* W3S5Se [P3m1]: GW (G0W0@HSE06) calculated smallest direct gap 1.928 eV
* LaC8 [P6/mmm]: MACE-MPA-0 (machine-learned potential) elastic constant C44 15.48 GPa, Poisson's ratio (Hill average) 0.312
* Cs2Te5 [C2/m]: GGA-PBEsol elastic Debye temperature 124.3 K
* L12 NbRu3, -2.4% biaxial strain in the (111) plane, other dimensions held: HSE calculated band gap 0.00 eV; vs experiment: unstrained NbRu3 (phase not stated): band gap = 0 eV (a metal, no gap)